First-principles data

HSE06 predicts that F6MgMn2 (R-3) has a computed band gap Eg of 5.00 eV.
PBEsol gives a (101) slab of CoHf5Ru4 (P4/mmm) (12.5 Å film) a computed band gap Eg of 0.00 eV.
HISS predicts that a (11-20) slab of Cu2Ga2LaMg (P-3m1) (8.5 Å film) has a computed band gap Eg of 0.00 eV.
HSE06 gives a (100) slab of AsCu2SbSr (P4/nmm) (4.4 Å film) a computed band gap Eg of 0.00 eV.
HSE06 gives a (110) slab of Al5Co4Ni (P4/mmm) (6.0 Å film) a computed band gap Eg of 0.00 eV.
r2SCAN predicts that the (0001) surface of Ti6Sn2O (P-3m1) (14.2 Å film) has a computed band gap Eg of 0.00 eV.
HSEsol+SOC predicts that a (110) slab of IrV9 (C2/m) (7.9 Å film) has a computed band gap Eg of 0.00 eV.
PBEsol predicts that a (100) slab of Ca2InPt2 (C2/c) (19.3 Å film) has a computed band gap Eg of 0.00 eV.
HSE06 gives SrCaCd2P3 (Cm) a computed band gap Eg of 1.18 eV.
HSE06 predicts that a (110) slab of BiNiZr (F-43m) (11.0 Å film) has a computed band gap Eg of 0.00 eV.
PBEsol predicts that Au2Cu4Pd (P-4m2) has a computed band gap Eg of 0.00 eV.
r2SCAN gives PtS4Te (P-1) a computed band gap Eg of 0.38 eV.
HSE06 predicts that a (111) slab of AuCu3-type Pd3Y (9.4 Å film) has a computed band gap Eg of 0.00 eV. In experiments on bulk Pd3Y (Pm-3m), the band gap is 0 eV (a metal, no gap).
HSE06 predicts that As2Ba2Mg (Cmc21) has a computed band gap Eg of 1.48 eV.
sX-LDA predicts that O4PbZr (I41/a) has a computed band gap Eg of 2.97 eV.
HSE06 gives TiRhPtCu (P-1) a computed band gap Eg of 0.00 eV.
HSE06+D3(BJ) gives Nb2PdS4Se2 (C2/m) a computed band gap Eg of 0.00 eV.
HSE06 predicts that a (010) film of Ag2Cu2TeO6 (about 9 Å thick (on the ordered crystal's own axes), with Zn for the outermost Cu) has a computed band gap Eg of 1.98 eV.
LDA (VWN) gives a sheet of CuBiSeTe (R-3m) (1 layer) a computed band gap Eg of 0.26 eV.
HISS predicts that ordered Cs0.5Rb0.5ZnP (P-3m1) has a computed band gap Eg of 1.55 eV.
LDA predicts that a (010) slab of Pb3S4Sn (P21/m) (6.2 Å film) has a computed band gap Eg of 0.79 eV.
vdW-DF-cx gives a nanosheet of HfScTe4 (P2/m) (3 layers) a computed band gap Eg of 0.00 eV.
HSE06 predicts that ordered Hf0.4Zr0.4Ti0.2N (I4mm) has a computed band gap Eg of 0.00 eV.
GW (G₀W₀@r²SCAN) gives a nanosheet of FIPb (P4/nmm) (1 layer) a computed band gap Eg of 4.04 eV.
HSE06 gives the (010) surface of AuSn3Sb (P21/c) (8.9 Å film) a computed band gap Eg of 0.00 eV.
r2SCAN gives C4NbW3 (Fmm2) a computed band gap Eg of 0.00 eV.
SG4 gives a (001) slab of Ag5Au6Cu (Immm) (6.1 Å film) a computed band gap Eg of 0.00 eV.
r2SCAN predicts that a (0001) film of Ti4Al3 (about 11 Å thick) has a computed band gap Eg of 0.00 eV.
HSE06 predicts that a (10-10) film of Sc2FeCo3 (about 8 Å thick (on the ordered crystal's own axes)) has a computed band gap Eg of 0.00 eV.
HSE06 predicts that BaGe2PdSi (I4mm) has a computed band gap Eg of 0.00 eV.
HSE06 predicts that Ag3BaSn (I4mm) has a computed band gap Eg of 0.00 eV.
HISS predicts that a (110) slab of InIr2Mg (Fm-3m) (8.9 Å film) has a computed band gap Eg of 0.00 eV.